{"formula": "Pd5GeBi", "sg": "P4/mmm", "xc": "r²SCAN", "ΔEf [eV atom⁻¹]": -0.37}